Calculated properties

Q: What does r2SCAN give for V in Im-3m, no. 229 (under uniaxial tension along [111], all other stress components relaxed) (remark: past the first instability in r2SCAN)?
A: The interatomic distance for the most elongated V–V neighbor pair under 42.5% tensile strain is 3.681 Å.